First-principles data

At the r²SCAN level, Sr2Cu2US5 (space group C2/m) shows a number of 3d electrons per copper atom in filled states of 9.7, an occupied Cu 3d band centre relative to the VBM of -2.30 eV, a number of 6d electrons per uranium atom in filled states of 2.5, a number of 5f electrons per uranium atom in filled states of 3.0, an occupied U 5f band centre relative to the VBM of -0.75 eV and a number of 3p electrons per sulfur atom in filled states of 4.9. At the r²SCAN level, YPd6Zn6 (space group Immm) shows an average Bader charge of Y of 1.81 e, an average Bader charge of Pd of -0.55 e and an average Bader charge of Zn of 0.25 e. According to r²SCAN, ScMgZrIn (space group Pmmm) has a plasma energy ħω_p of 3.56 eV, an rms band velocity at the Fermi level of 4.83 ×10⁵ m/s, a ρ·λ of 19.5 ×10⁻¹⁶ Ω m², a min. plasma freq. of 1.98 eV, a Drude plasma energy (maximum over directions) of 4.30 eV and a ρλ product along the best axis of 13.5 ×10⁻¹⁶ Ω m². At the r²SCAN level, RaSrP6 (space group Cm) shows an average Bader charge of Ra of 1.40 e, an average Bader charge of Sr of 1.49 e and an average Bader charge of P of -0.48 e. According to r²SCAN shifted to the HSE06 gap + SOC, orthorhombic CsPbBr3 (space group Pnma) has a RI (long-wavelength limit) of 2.03, a high-frequency dielectric constant of 4.13, a n(589 nm) of 2.13, a double refraction at long wavelengths of 0.063, a Δn(589 nm) of 0.078 and an Abbe no. of 13. According to r²SCAN+rVV10, K2NaOCl (space group Amm2) has an electron effective mass along [100] of 0.43 m_0, an electron effective mass along [010] of 0.44 m_0 and a c-axis electron effective mass of 0.44 m_0. At the r²SCAN level, ErCd3 (space group Cmcm) shows a 450 nm reflectance of 54 %, a 550 nm reflectance of 59 %, a 633 nm reflectance of 61 % and a 650 nm reflectance of 62 %. At the r²SCAN level, ScZr2Zn (space group Cm) shows a resistivity × MFP, worst axis of 26.0 ×10⁻¹⁶ Ω m². At the r²SCAN level, AlCr2Se4 (space group Fd-3m) shows an unscreened Drude plasma energy of 2.21 eV, a first (lowest) plasmon energy of 1.16 eV, a photon-energy span of the clear window above the plasmon of 0.26 eV, an α_s (opaque sample) of 70 %, a daylight transmittance of a 10 nm film of 57 % and an average interband ε₂ between 800 and 2500 nm of 5.6. According to r²SCAN+U, LiWF6 (space group P-1) has an abs(m_spin) on W (SOC) of 0.42 μB and a total m_s (with SOC) of 0.95 μB per formula unit. According to r²SCAN, Zn2InPN4 (space group Pmn2_1) has an electron effective mass of 0.27 m_0. According to r²SCAN, Sr6CuRu2O12 (space group C2/m) has a rigidity modulus of 51.0 GPa, a modulus of elasticity in tension of 135 GPa, a Poisson ratio of 0.32, a mass per unit volume of 5.64 g/cm³, a bulk modulus −V(∂P/∂V) of 124 GPa and a universal elastic anisotropy (A_U) of 1.1.